1. Ba3 Nb2 O7 [I4/mmm, #139]: r²SCAN colour CIELAB (L*) 24, colour CIELAB (a*) 43, colour CIELAB (b*) -14, colour CIELAB (C*) 45
2. Bi1 Te1 Zr3 [P21/m, #11]: r2SCAN+rVV10 colour CIELAB (L*) 73, colour CIELAB (a*) 2, colour CIELAB (b*) 3, colour CIELAB (C*) 4